First-principles data

orthorhombic HgCdPCl(010) in Pna21 was studied in r2SCAN+rVV10, where its surface energy equals 0.34 J/m². The (310) surface of Co3Sn7 in Im-3m (no spin) was studied in r2SCAN meta-GGA, where its surface energy equals 0.63 J/m². tetragonal HfTa4Re5(110) in P4/mmm was studied in r2SCAN meta-GGA, where its surface energy equals 3.30 J/m². The (21-31) surface of Hf3O in R-3c was studied in DFT (PBEsol), where its surface energy equals 2.21 J/m². Within r2SCAN meta-GGA, hexagonal CaAu2Zn3(11-21) in P6/mmm is found to have a surface energy of 1.00 J/m². The (100) surface of Ba3In3N5 in C2/c was studied in r2SCAN meta-GGA, where its surface energy equals 0.49 J/m². The (001) surface of Ni2(TeO3)Cl2 in P21/m was studied in r2SCAN+U+rVV10, where its surface energy equals 0.41 J/m². The (11-20) surface of MgZn7O8 in P3m1 was studied in r2SCAN meta-GGA, where its surface energy equals 1.21 J/m². tetragonal CuAl3Sb2Se2(001) in P-4m2 was studied in r2SCAN meta-GGA (remark: may be polar), where its surface energy equals 0.88 J/m². Within r2SCAN meta-GGA, orthorhombic PaSc2Fe(011) in Cmcm (NSP calculation) is found to have a surface energy of 1.47 J/m². orthorhombic CaAg2(121) in Imma was studied in r2SCAN meta-GGA, where its surface energy equals 0.73 J/m². The (10-10) surface of CaCdSeS in P3m1 was studied in r2SCAN+rVV10, where its surface energy equals 0.56 J/m². Within r2SCAN meta-GGA, r-TiAl2(118) is found to have a surface energy of 1.76 J/m². The (111) surface of ZnAs in Pbca was studied in r2SCAN meta-GGA, where its surface energy equals 0.53 J/m². orthorhombic BaZnCl4(111) in Pbcn was studied in r2SCAN+rVV10, where its surface energy equals 0.32 J/m². Within r2SCAN meta-GGA, the (11-1) surface of wolframite InTaO4 in P2/c is found to have a surface energy of 1.07 J/m².